Relaxed structures from a DFT study of these cases:
- an O vacancy with 2 La in place of 2 Hf beside it near the interface of amorphous HfO2 on amorphous InGaZnO4
- an O vacancy near the interface of amorphous HfO2 on amorphous InGaZnO4

They can include metastable forms and reference structures, such as a clean host or a free molecule. Learned potentials proposed many of the starting structures, and made any amorphous part.

A periodic cell (Ga20Hf38In20La2O159Zn20), relaxed in HSE06:
259
Lattice="11 0 0 0 11 0 0 0 26.3517" pbc="T T T"
O 7.891 1.027 0.099
O 6.017 8.395 0.061
In 1.68 9.297 0.295
O 4.303 5.734 0.427
O 5.161 0.094 0.551
Ga 0.832 4.331 0.748
O 3.401 8.277 0.725
O 10.335 5.571 0.844
In 9.53 2.123 0.931
Zn 5.203 2.05 1.064
O 0.179 7.946 1.154
Zn 6.963 7.431 1.5
O 7.591 9.745 1.556
O 7.153 5.368 1.654
In 4.85 9.537 1.859
In 9.662 9.555 1.885
O 0.723 10.277 1.898
In 1.857 1.022 1.957
O 0.755 2.839 2.016
O 1.804 5.37 2.003
Zn 7.243 0.577 2.079
O 3.616 2.129 2.245
Ga 8.963 5.481 2.203
In 3.608 6.583 2.235
O 8.757 7.415 2.278
O 6.6 2.392 2.416
Ga 0.63 6.771 2.503
O 9.216 3.642 2.638
O 9.249 0.829 2.66
O 5.356 7.702 2.753
O 3.199 10.415 2.849
Zn 2.909 3.758 2.916
Zn 6.186 4.202 2.929
O 1.964 7.812 3.157
O 5.833 10.822 3.418
O 4.475 4.867 3.458
O 10.428 5.908 3.624
Ga 1.627 9.605 3.589
Zn 4.219 0.905 3.734
In 0.079 3.846 3.804
Zn 8.136 2.432 3.866
O 10.256 9.275 3.932
O 1.212 0.598 4.113
O 7.641 5.967 4.502
In 9.084 7.579 4.495
In 10.182 0.352 4.598
O 1.963 4.019 4.6
In 5.784 7.172 4.723
O 3.676 6.832 4.931
Ga 6.836 10.359 4.853
O 6.755 3.273 5.032
O 7.268 8.627 4.987
O 8.164 0.66 5.227
O 10.186 2.623 5.187
O 3.725 1.693 5.412
O 2.042 9.42 5.443
In 3.624 4.832 5.535
Ga 7.248 4.812 5.881
In 2.009 0.607 6.101
Zn 5.419 2.149 6.066
Ga 2.995 8.007 6.122
O 5.97 0.082 6.319
O 5.63 5.615 6.284
O 9.915 7.488 6.428
O 10.951 10.738 6.487
O 4.74 8.476 6.694
Zn 0.377 8.783 6.742
Ga 10.627 3.032 6.933
Ga 7.73 0.96 7.081
O 0.068 4.745 7.399
O 8.333 4.884 7.366
O 1.814 7.405 7.37
O 3.287 4.47 7.536
Ga 9.766 6.078 7.545
Ga 4.871 10.137 7.461
O 0.989 1.906 7.6
O 6.472 2.235 7.688
Zn 5.557 6.974 7.694
O 3.134 10.706 7.702
O 9.188 2.153 7.753
O 8.463 10.578 8.048
Zn 1.743 5.582 8.065
In 10.389 0.376 8.425
O 7.186 7.282 8.659
O 0.602 9.54 8.808
In 7.795 3.451 8.895
O 5.771 10.399 9.004
Zn 2.034 2.255 9.15
Ga 4.212 4.517 9.214
O 4.492 6.426 9.189
In 7.559 9.187 9.24
O 10.245 6.665 9.28
Ga 2.381 9.99 9.259
Zn 5.501 1.362 9.428
O 3.938 2.664 9.524
O 6.106 4.482 9.932
Ga 10.893 8.317 10.013
O 3.652 8.914 10.013
O 2.398 5.375 10.059
O 2.157 0.464 10.276
O 7.175 1.946 10.257
O 10.082 0.913 10.384
O 9.027 3.949 10.547
In 6.326 6.593 10.506
Ga 3.153 7.127 10.467
O 9.283 9.021 10.563
Ga 9.631 5.674 10.727
O 1.331 2.74 10.927
O 1.398 7.904 10.991
O 6.512 8.763 11.06
Ga 4.937 9.801 11.143
O 5.042 0.634 11.271
In 8.316 0.656 11.349
Zn 0.641 0.607 11.525
In 3.401 1.817 11.552
Ga 1.715 4.399 11.587
O 8.186 6.423 11.551
Zn 6.798 3.339 11.651
O 0.014 5.215 11.836
O 4.536 6.745 11.763
O 3.505 3.897 12.076
In 9.923 3.206 12.385
In 8.596 8.45 12.504
O 0.322 9.953 12.532
O 7.986 2.179 12.839
Ga 4.445 5.253 12.774
Ga 1.079 8.329 12.889
O 4.34 9.41 12.85
O 6.183 4.562 13.022
O 8.073 10.496 12.993
O 10.833 1.552 13.183
O 2.719 1.01 13.339
O 10.402 7.504 13.289
O 2.014 6.74 13.367
O 1.207 3.932 13.523
Zn 7.829 5.74 13.592
Zn 5.627 8.293 13.61
O 7.303 7.573 13.81
O 9.445 4.558 13.911
Zn 10.425 10.703 13.996
Hf 0.21 5.739 14.051
Zn 3.325 10.332 14.189
Hf 1.485 2.154 14.413
Hf 7.514 0.955 14.581
O 4.239 5.552 14.575
O 1.905 8.913 14.703
O 5.711 2.283 14.993
Hf 5.659 4.241 15.217
Hf 2.968 7.155 15.209
O 4.746 8.146 15.366
O 9.072 10.867 15.374
O 0.783 0.32 15.54
O 7.397 5.12 15.535
O 8.517 2.327 15.682
O 1.588 5.708 15.677
O 6.176 10.933 15.663
O 2.925 2.634 15.788
O 10.138 6.021 15.837
O 0.173 2.779 15.901
Hf 9.234 4.216 16.18
O 3.651 10.636 16.15
Hf 4.6 1.377 16.531
Hf 10.073 1.178 16.568
Hf 1.316 9.693 16.75
O 7.391 8.556 16.847
Hf 5.554 9.345 16.799
O 10.767 8.318 17.047
O 5.254 4.466 17.087
O 2.304 7.844 17.072
Hf 0.565 6.407 17.336
Hf 1.773 3.334 17.433
O 10.882 4.342 17.563
La 6.825 6.37 17.597
O 10.551 10.665 17.843
O 5.914 1.516 18.01
O 8.38 4.561 17.956
O 4.918 7.693 17.969
Hf 9.043 9.031 17.984
O 3.431 2.162 18.19
O 9.453 2.068 18.272
O 2.078 5.157 18.273
O 2.239 10.269 18.403
O 8.049 10.664 18.615
O 5.072 10.127 18.682
O 1.05 2.074 18.767
O 8.342 7.412 18.964
La 5.23 3.508 19.214
Hf 3.561 8.625 19.152
Hf 9.91 3.905 19.311
O 10.761 6.111 19.262
Hf 9.729 0.563 19.674
Hf 2.594 0.91 19.689
Hf 6.408 0.423 19.791
O 1.764 7.801 19.794
O 10.045 9.038 19.938
O 7.045 2.432 20.25
O 3.628 4.98 20.259
Hf 1.661 5.715 20.277
O 4.604 1.446 20.518
O 8.798 4.971 20.647
Hf 9.39 6.964 20.617
O 0.572 0.29 20.678
O 0.555 4.095 20.731
O 3.013 10.055 20.72
O 9.764 2.344 20.764
O 4.294 7.752 20.838
O 8.235 0.186 20.995
Hf 0.84 9.198 21.077
O 6.105 4.884 21.327
O 2.396 2.14 21.419
O 6.051 9.998 21.54
Hf 7.638 3.6 21.755
O 0.096 7.19 21.752
Hf 0.467 2.315 21.864
Hf 4.418 5.845 21.86
O 8.029 7.717 21.955
O 2.372 6.009 22.158
Hf 4.216 9.277 22.324
Hf 7.976 9.753 22.375
Hf 4.195 2.172 22.468
O 10.134 9.605 22.593
O 2.08 8.756 22.665
O 4.055 0.241 22.973
O 6.227 2.511 22.963
O 4.064 4.197 23.143
O 8.259 5.191 23.206
O 5.147 7.455 23.206
O 8.851 2.707 23.267
O 0.653 0.841 23.489
Hf 1.347 7.07 23.476
O 0.454 3.405 23.565
Hf 7.191 6.836 23.721
O 8.52 0.102 24.046
O 7.327 8.84 24.124
O 3.3 2.101 24.43
Hf 9.67 4.259 24.351
Hf 10.42 10.443 24.397
Hf 7.405 1.912 24.549
O 10.798 6.078 24.479
O 6.109 0.322 24.647
O 3.928 9.274 24.583
O 2.843 6.383 24.697
O 5.763 5.744 24.808
O 0.569 8.639 24.948
Hf 4.122 0.209 25.032
Hf 1.204 2.049 25.043
Hf 3.946 4.329 25.169
Hf 4.466 7.396 25.384
O 8.26 6.637 25.469
O 8.211 3.545 25.618
O 5.469 3.133 25.847
Hf 7.285 10.021 25.821
Hf 10.058 7.282 25.922
O 10.804 0.803 25.953
O 10.713 3.3 25.962
O 2.212 3.721 26.026
O 9.319 9.313 25.973
O 2.355 0.359 26.197
Zn 6.773 4.747 26.206

A periodic cell (Ga20Hf38In20La2O159Zn20), relaxed in HSE06:
259
Lattice="11 0 0 0 11 0 0 0 26.3517" pbc="T T T"
O 7.86 1.074 0.103
O 5.944 8.489 0.11
In 1.654 9.368 0.235
O 5.164 0.158 0.514
O 4.277 5.824 0.451
O 3.348 8.334 0.711
Ga 0.876 4.358 0.77
In 9.509 2.176 0.924
O 10.346 5.609 0.854
Zn 5.249 2.095 1.048
O 0.141 8.013 1.12
Zn 6.971 7.511 1.5
O 7.617 9.783 1.534
O 7.169 5.433 1.655
In 4.827 9.59 1.823
In 9.675 9.594 1.876
O 0.728 10.335 1.865
In 1.882 1.071 1.958
O 1.811 5.425 2.008
Zn 7.258 0.604 2.099
O 0.793 2.89 2.053
O 3.652 2.176 2.231
Ga 8.973 5.527 2.228
In 3.598 6.651 2.269
O 8.76 7.464 2.305
O 6.612 2.43 2.433
Ga 0.609 6.819 2.459
O 9.228 3.682 2.647
O 9.251 0.872 2.656
O 5.355 7.764 2.755
O 3.201 10.467 2.844
Zn 2.921 3.792 2.919
Zn 6.18 4.25 2.861
O 1.936 7.86 3.142
O 5.849 10.849 3.415
O 4.493 4.899 3.451
O 10.441 5.953 3.623
Ga 1.618 9.65 3.577
Zn 4.25 0.953 3.722
In 0.092 3.894 3.822
Zn 8.138 2.487 3.878
O 10.281 9.318 3.925
O 1.212 0.627 4.109
O 7.668 5.984 4.511
In 9.103 7.616 4.504
In 10.183 0.389 4.601
O 1.984 4.057 4.607
In 5.811 7.192 4.706
O 3.694 6.866 4.894
Ga 6.832 10.382 4.866
O 7.282 8.653 4.993
O 6.78 3.279 5.085
O 8.169 0.671 5.245
O 10.203 2.647 5.192
O 3.747 1.719 5.406
O 2.06 9.453 5.43
In 3.652 4.867 5.528
Ga 7.263 4.836 5.896
In 2.026 0.633 6.086
Zn 5.431 2.17 6.093
Ga 3.008 8.033 6.093
O 5.645 5.657 6.278
O 5.98 0.086 6.352
O 9.918 7.501 6.44
O 10.959 10.742 6.486
O 4.742 8.493 6.704
Zn 0.39 8.785 6.737
Ga 10.646 3.037 6.942
Ga 7.735 0.968 7.098
O 1.825 7.403 7.327
O 0.083 4.754 7.393
O 8.344 4.896 7.391
O 3.319 4.497 7.527
Ga 4.864 10.147 7.485
O 1.008 1.912 7.603
Ga 9.781 6.088 7.557
O 6.482 2.241 7.724
Zn 5.557 7 7.705
O 3.135 10.751 7.693
O 9.206 2.151 7.757
Zn 1.761 5.589 8.048
O 8.453 10.588 8.085
In 10.401 0.366 8.414
O 7.201 7.292 8.661
O 0.595 9.507 8.81
In 7.843 3.45 8.925
O 5.744 10.412 9.054
Zn 2.048 2.216 9.171
Ga 4.214 4.515 9.222
O 4.552 6.396 9.226
Ga 2.362 9.982 9.216
O 10.289 6.65 9.293
In 7.586 9.18 9.279
Zn 5.528 1.429 9.443
O 3.937 2.683 9.542
O 3.655 8.861 9.831
O 6.147 4.44 9.975
O 2.422 5.38 10.053
Ga 10.932 8.291 10.054
O 2.193 0.427 10.291
O 7.243 1.923 10.268
O 10.159 0.853 10.381
O 9.131 3.912 10.545
In 6.371 6.55 10.503
Ga 3.178 7.138 10.473
O 9.313 8.985 10.603
Ga 9.684 5.649 10.739
Ga 4.906 9.883 10.948
O 1.371 2.716 10.95
O 1.43 7.869 11.05
O 6.472 8.771 11.057
O 5.07 0.71 11.273
In 8.396 0.647 11.352
O 8.221 6.389 11.536
Zn 0.681 0.52 11.556
In 3.392 1.819 11.607
Ga 1.722 4.394 11.576
Zn 6.765 3.288 11.683
O 4.564 6.727 11.797
O 0.06 5.233 11.874
O 3.479 3.916 12.132
In 9.937 3.21 12.439
In 8.638 8.385 12.545
O 4.107 9.41 12.537
O 0.432 9.907 12.633
O 7.981 2.148 12.856
Ga 4.418 5.259 12.855
Ga 1.129 8.252 12.978
O 8.293 10.476 13.008
O 6.156 4.519 13.068
O 10.797 1.496 13.178
Zn 5.484 8.217 13.162
O 2.741 1.004 13.409
O 10.426 7.455 13.366
O 1.133 3.854 13.548
O 2.046 6.675 13.515
Zn 7.798 5.745 13.647
O 7.179 7.557 13.691
O 9.399 4.557 13.936
Zn 10.335 10.657 13.973
Hf 0.25 5.664 14.12
Zn 3.304 10.185 14.092
Hf 1.418 2.075 14.452
Hf 7.557 0.932 14.576
O 4.254 5.511 14.67
O 4.599 8.305 14.898
O 1.874 8.824 14.862
O 5.724 2.223 15.046
Hf 5.68 4.195 15.244
O 6.206 10.727 15.306
Hf 3.049 7.09 15.442
O 9.079 10.862 15.456
O 0.754 0.307 15.582
O 7.351 5.161 15.62
O 8.498 2.309 15.768
O 2.83 2.611 15.829
O 1.599 5.567 15.819
O 10.123 5.921 15.877
O 0.127 2.811 15.953
O 3.704 10.582 16.078
Hf 9.143 4.198 16.269
Hf 4.453 1.343 16.447
Hf 5.489 9.244 16.429
Hf 10.08 1.171 16.669
O 7.267 8.332 16.738
Hf 1.144 9.614 16.738
O 10.633 8.203 16.955
O 5.194 4.314 17.112
O 4.51 7.42 17.198
O 2.092 7.735 17.221
Hf 0.452 6.327 17.371
Hf 1.686 3.291 17.491
O 10.685 4.232 17.8
La 6.547 6.301 17.793
Hf 8.896 8.888 17.833
O 10.46 10.52 17.818
O 5.787 1.004 17.891
O 8.146 4.446 18.009
O 3.426 2.104 18.189
O 2.269 10.136 18.293
O 9.27 1.83 18.385
O 1.008 1.78 18.515
O 1.996 5.077 18.543
O 5.155 9.463 18.56
O 7.946 10.437 18.583
Hf 3.453 8.267 18.877
La 5.615 3.065 19.041
O 8.165 7.418 18.991
O 10.648 6.317 19.246
Hf 9.492 3.642 19.484
Hf 2.575 0.754 19.573
Hf 9.632 0.283 19.722
Hf 6.188 10.791 19.708
O 1.707 7.766 19.83
O 9.997 9.055 19.934
O 4.311 6.891 20.09
O 7.544 3.072 20.268
Hf 1.266 5.721 20.331
O 4.818 1.179 20.407
O 0.672 0.149 20.585
Hf 9.294 7.073 20.632
O 3.111 9.838 20.604
O 0.355 3.973 20.693
O 9.855 1.987 20.823
O 8.873 5.111 20.813
O 7.948 0.116 20.916
O 4.524 3.937 20.87
Hf 0.857 9.139 21.03
O 2.431 2.04 21.246
O 5.926 9.678 21.461
O 0.064 7.136 21.748
Hf 0.529 2.184 21.827
Hf 4.406 5.765 21.795
Hf 7.565 3.957 22.028
O 2.337 5.924 22.036
O 8.043 7.842 22.008
O 6.383 5.593 22.06
Hf 4.219 2.395 22.304
Hf 4.098 9.404 22.387
O 10.021 9.689 22.546
Hf 7.901 9.824 22.454
O 2.046 8.736 22.647
O 4.114 0.323 22.894
O 6.203 2.648 22.968
O 4.846 7.505 23.086
O 8.788 2.809 23.298
O 4.016 4.293 23.279
O 8.453 5.343 23.387
O 0.702 0.794 23.47
O 0.484 3.348 23.526
Hf 1.368 7.027 23.473
Hf 7.088 6.853 23.609
O 8.48 0.141 24.058
O 7.081 8.878 24.108
O 3.273 2.134 24.324
Hf 9.792 4.231 24.383
Hf 10.393 10.465 24.38
O 10.853 6.077 24.52
O 6.107 0.395 24.606
Hf 7.351 2.01 24.601
O 3.843 9.393 24.601
O 2.799 6.426 24.725
O 5.727 5.879 24.849
O 0.539 8.662 24.892
Hf 4.127 0.342 24.974
Hf 1.25 2.052 25.032
Hf 3.994 4.391 25.257
Hf 4.413 7.493 25.374
O 8.187 6.733 25.519
O 8.285 3.587 25.689
O 5.544 3.148 25.796
Hf 7.248 10.068 25.812
O 10.774 0.827 25.908
Hf 10.018 7.307 25.9
O 9.276 9.337 25.903
O 10.788 3.31 25.989
O 2.263 3.709 26.064
Zn 6.96 4.974 26.132
O 2.357 0.448 26.179
